HSE06 on r2SCAN geometries gives an O vacancy holding one H (charge 0; as H on metal; the missing O was bonded to 1 Ga and 2 Zn; nearest metals Zn at 1.6 Å, Zn at 2.0 Å, Ga at 2.3 Å, In at 3.1 Å and Ga at 3.4 Å) in In-Ga-Zn oxide (amorphous, 5:1:3 metal atomic ratio) (remark: not checked against measurements; a learned potential made the glass; it may ionize in a larger cell; this form is never the stable one in HSE06) a second-moment width √M$_2$ of the full In, Ga and H ESR hyperfine envelope of 70.2 mT, an RMS field spread σ$_B$ of the whole In, Ga and H EPR hyperfine pattern about its center of gravity (largest single-nucleus contribution excluded) of 48.1 mT and a normalized participation ratio of the spin density (~170-atom cell) of 0.053.
HSE06 on r2SCAN geometries predicts that an O vacancy holding one H (charge 0; with one electron trapped on metals) in a-InGaZnO$_4$ at a low density of 5.24 g/cm³ (remark: not checked against measurements; a learned potential made the glass; such forms are almost never the stable ones; some sites may ionize in a larger cell; some sites aren't minima in HSE06; some sites have a separate and much higher structure than the next lower charge's) has a standard deviation of the full EPR spectrum due to In, Ga and H hyperfine coupling, averaged over 29 sites of 359.3 mT, a smallest overall electron spin resonance rms line width due to In, Ga and H hyperfine structure among 29 sites of 43.1 mT, a greatest overall electron spin resonance rms line width due to In, Ga and H hyperfine structure among 29 sites of 754.6 mT and a 1σ spread over 29 sites in the rms width of the full EPR spectrum due to In, Ga and H hyperfine splittings of 264.3 mT.
LAK on r2SCAN geometries gives an O vacancy holding one H (charge 0; as H on metal; the missing O was bonded to 2 Ga and 1 Zn; nearest metals Zn at 1.7 Å, Ga at 1.8 Å, Ga at 2.2 Å, Zn at 3.8 Å and Zn at 3.8 Å) in amorphous gallium-zinc oxide (2:1 Ga:Zn) (remark: not checked against measurements; a learned potential made the glass; the structure isn't a minimum in HSE06; it may ionize in a larger cell; this form is never the stable one in HSE06) a second-moment width √M$_2$ of the full In, Ga and H ESR hyperfine envelope of 136.0 mT, an RMS field spread σ$_B$ of the whole In, Ga and H EPR hyperfine pattern about its center of gravity (largest single-nucleus contribution excluded) of 8.6 mT and a normalized participation ratio of the spin density (~170-atom cell) of 0.029.
r2SCAN predicts that an O vacancy holding one H (charge 0; as H on metal; the missing O was bonded to 1 Ga and 2 Zn; nearest metals Ga at 1.6 Å, Zn at 1.9 Å, Zn at 1.9 Å, Zn at 2.9 Å and Ga at 3.2 Å) in amorphous gallium-zinc oxide (1:5 Ga:Zn) (remark: not checked against measurements; a learned potential made the glass; it may ionize in a larger cell; this form is never the stable one in HSE06) has a second-moment width √M$_2$ of the full In, Ga and H ESR hyperfine envelope of 69.7 mT, an RMS field spread σ$_B$ of the whole In, Ga and H EPR hyperfine pattern about its center of gravity (largest single-nucleus contribution excluded) of 3.9 mT and a normalized participation ratio of the spin density (~150-atom cell) of 0.059.